DFT results

## orthorhombic (Pca2_1) Hf₀.₅Zr₀.₅O₂(001) ferroelectric capacitor with Ti-terminated TiN(111) electrodes at zero bias, 8 cation planes thick, ordered alloy, rock-salt TiN strained to fit the film, abrupt single-domain model, polarization counted from cubic fluorite, polarized from bottom to top, with one O vacancy in the outermost layer at the top interface, one per 79 Å², neutral cell
spin-polarized r2SCAN+rVV10 on geometries relaxed without spin results
remark: not checked against measurements; the film became distorted at an interface
vacancy creation energy referred to O₂ at 0 K, with no correction: 5.55 eV

## polar Pca2_1 Hf₀.₅Zr₀.₅O₂(001) slab between the (110) faces of two molybdenum electrodes shorted together, 8 cation planes thick, ordered alloy, bcc Mo strained to fit the film, abrupt single-domain model, polarization counted from cubic fluorite, polarized from bottom to top, with one O vacancy between cation planes 2 and 3 from the bottom, on a site that is threefold in the bulk, one per 79 Å², neutral cell
RPBE on r2SCAN+rVV10 geometries results
remark: not checked against measurements
vacancy creation energy referred to O₂ at 0 K, with no correction: 5.63 eV

## ferroelectric orthorhombic (Pca2_1) Hf₀.₅Zr₀.₅O₂(111) sandwiched between short-circuited Rh(111) electrodes, 6 cation planes thick, ordered alloy, fcc Rh strained to fit the film, abrupt single-domain model, polarization counted from cubic fluorite, polarized from bottom to top, with one O vacancy just above cation plane 1 from the bottom (by its place in the cubic fluorite), on a site that is fourfold in the bulk, one per 45 Å², neutral cell
PBEsol on r2SCAN+rVV10 geometries results
remark: not checked against measurements
vacancy creation energy referred to O₂ at 0 K, with no correction: 3.84 eV

## polar Pca2_1 Hf₀.₅Zr₀.₅O₂(001) slab between the (110) faces of two platinum electrodes shorted together, 8 cation planes thick, ordered alloy, fcc Pt strained to fit the film, abrupt single-domain model, polarization counted from cubic fluorite, polarized from bottom to top, with one O vacancy in the outermost layer at the top interface, one per 79 Å², neutral cell
RPBE on r2SCAN+rVV10 geometries results
remark: not checked against measurements; the electrode is strained by up to 5.7%; an electrode reconstructed; includes a change in the film far from the defect
vacancy creation energy referred to O₂ at 0 K, with no correction: 2.42 eV

## ferroelectric orthorhombic (Pca2_1) Hf₀.₅Zr₀.₅O₂(001) sandwiched between IrAl(110) electrodes under short-circuit conditions, 8 cation planes thick, ordered alloy, CsCl-type IrAl strained to fit the film, abrupt single-domain model, polarization counted from cubic fluorite, polarized from bottom to top, with one O vacancy in the outermost layer at the top interface, one per 79 Å², neutral cell
LDA on r2SCAN+rVV10 geometries results
remark: not checked against measurements
vacancy creation energy referred to O₂ at 0 K, with no correction: 4.12 eV

## polar Pca2_1 Hf₀.₅Zr₀.₅O₂(111) slab between the (0001) faces of two ruthenium electrodes shorted together, 6 cation planes thick, ordered alloy, hcp Ru strained to fit the film, abrupt single-domain model, polarization counted from cubic fluorite, polarized from bottom to top, with one O vacancy in the outermost layer at the bottom interface, one per 45 Å², neutral cell
PBEsol with a finer k-mesh on r2SCAN+rVV10 geometries results
remark: not checked against measurements
vacancy creation energy referred to O₂ at 0 K, with no correction: 3.49 eV

## a shorted capacitor of polar (Pca21) Hf0.5Zr0.5O2 (001) between Ta-ended TaN(111) electrodes, 8 cation planes thick, ordered alloy, rock-salt TaN strained to fit the film, abrupt single-domain model, polarization counted from cubic fluorite, polarized from bottom to top, with one O vacancy in the outermost layer at the bottom interface, one per 79 Å², neutral cell
PBEsol with a finer k-mesh on r2SCAN+rVV10 geometries results
remark: not checked against measurements; an electrode reconstructed; includes a change in the film far from the defect; includes the electrode's rearranging
vacancy creation energy referred to O₂ at 0 K, with no correction: 4.71 eV

## orthorhombic (Pca2_1) Hf₀.₅Zr₀.₅O₂(001) ferroelectric capacitor with O-terminated RuO₂(100) electrodes at zero bias, 8 cation planes thick, ordered alloy, rutile RuO2 strained to fit the film, abrupt single-domain model, polarization counted from cubic fluorite, polarized from bottom to top, with one O vacancy in the outermost layer at the bottom interface, one per 79 Å², neutral cell
r2SCAN+rVV10 results
remark: not checked against measurements; an energy is sensitive to spin; the film became distorted at an interface
vacancy creation energy referred to O₂ at 0 K, with no correction: 1.82 eV

## polar Pca2_1 ZrO₂(111) slab between the (0001) faces of two ruthenium electrodes shorted together, 6 cation planes thick, hcp Ru strained to fit the film, abrupt single-domain model, polarization counted from cubic fluorite, polarized from bottom to top, with one O vacancy in the outermost layer at the bottom interface, one per 46 Å², neutral cell
RPBE on r2SCAN+rVV10 geometries results
remark: not checked against measurements
vacancy creation energy referred to O₂ at 0 K, with no correction: 3.09 eV

## polar Pca2_1 Hf₀.₅Zr₀.₅O₂(001) slab between the (110) faces of two iridium electrodes shorted together, 8 cation planes thick, ordered alloy, fcc Ir strained to fit the film, abrupt single-domain model, polarization counted from cubic fluorite, polarized from bottom to top, with one O vacancy in the outermost layer at the top interface, one per 79 Å², neutral cell
r2SCAN+rVV10 results
remark: not checked against measurements; includes a change in the film far from the defect
vacancy creation energy referred to O₂ at 0 K, with no correction: 3.74 eV

## a shorted capacitor of polar (Pca21) Hf0.5Zr0.5O2 (001) between RuAl(110) electrodes, 8 cation planes thick, ordered alloy, CsCl-type RuAl strained to fit the film, abrupt single-domain model, polarization counted from cubic fluorite, polarized from bottom to top, with one O vacancy in the outermost layer at the bottom interface, one per 79 Å², neutral cell
PBEsol with a finer k-mesh on r2SCAN+rVV10 geometries results
remark: not checked against measurements
vacancy creation energy referred to O₂ at 0 K, with no correction: 3.61 eV

## polar Pca2_1 HfO₂(111) slab between the (0001) faces of two ruthenium electrodes shorted together, 6 cation planes thick, hcp Ru strained to fit the film, abrupt single-domain model, polarization counted from cubic fluorite, polarized from bottom to top, with one O vacancy just above cation plane 1 from the bottom (by its place in the cubic fluorite), on a site that is fourfold in the bulk, one per 45 Å², neutral cell
PBEsol on r2SCAN+rVV10 geometries results
remark: not checked against measurements
vacancy creation energy referred to O₂ at 0 K, with no correction: 4.64 eV